O-transfer step from adsorbed MoO2Cl to the Mo(111) surface, MoO2Cl* → MoOCl* + O* by rev-vdW-DF2 -> length of the breaking Mo-O bond in the transition state 3.33 angstrom, imaginary frequency of the transition state (magnitude, rigid slab) 23 cm^-1, q_Bader(ads) at the TS -1.88 e, ZPE correction to the forward barrier -0.02 eV
MoO2Br2_ads → MoOBr2_ads + O_ads on silicon-terminated tetragonal MoSi2(112) by rev-vdW-DF2 -> length of the breaking Mo-O bond in the transition state 2.54 angstrom, imaginary frequency of the transition state (magnitude, rigid slab) 179 cm^-1, q_Bader(ads) at the TS -2.99 e, ZPE correction to the forward barrier -0.03 eV
Mo(NH)(OH)Cl2* → Mo(NH)Cl2* + OH* on the Mo/N-terminated β-Mo2N(001) surface by rev-vdW-DF2 (remark: the program warned about an electronic state) -> length of the breaking Mo-O bond in the transition state 3.16 angstrom, imaginary frequency of the transition state (magnitude, rigid slab) 166 cm^-1, q_Bader(ads) at the TS -1.40 e, ZPE correction to the forward barrier -0.04 eV
Mo(OH)_ads → Mo_ads + OH_ads step on the Si-terminated Mo3Si(110) surface by rev-vdW-DF2 -> length of the breaking Mo-O bond in the transition state 3.62 angstrom, imaginary frequency of the transition state (magnitude, rigid slab) 85 cm^-1, q_Bader(ads) at the TS -0.65 e, ZPE correction to the forward barrier 0.02 eV